Simulation summary

formula	symmetry	case	theory	result
KNa2GdBr6	R3	155Gd Mössbauer spectrum	r2SCAN+rVV10	Gd Mössbauer isomer shift with respect to a source in SmPd₃ 0.52 mm/s; quadrupole coupling eQV_zz at the Gd site -0.24 mm/s; EFG V_zz (Gd) -0.55 ×10²¹ V/m²; Gd quadrupolar asymmetry parameter η_Q 0.00
AlPd₆Sr₂As	No. 166	-	DFT-r2SCAN	cell volume per atom 21.1 Å3/atom
GaNiFe₂	No. 139	-	DFT-r2SCAN	ρ × λ (worst axis) 8.07 ×10⁻¹⁶ Ω m²; transport spin polarization 60 %
CdLi₄Ge₂S₇	No. 9	-	DFT-r2SCAN	mean Bader effective charge Q_B of Li 0.89 e; mean Bader effective charge Q_B of Cd 0.96 e; mean Bader effective charge Q_B of Ge 1.46 e; mean Bader effective charge Q_B of S -1.06 e